Task: estimate the r2SCAN+rVV10 result for a surface Ti atom (bonded to 8 Si, and to Cl and W of the adsorbate; level with the adsorbate-free surface's top heavy atom; one of 2 alike) beside reacted WCl5 (split into Cl4W (on Si and Ti) and Cl (on Ti)) on pristine C54 TiSi2(001) (0.64 nm⁻² coverage) (remark: the thin slab distorts; the surface is metastable, as it has a lower form; other products may be lower).
Answer: shortest bond length Ti-Si 2.58 Å, longest bond length Ti-Si 2.86 Å, bond length Ti-Cl (to the adsorbate) 2.42 Å and bond length Ti-W (to the adsorbate) 3.05 Å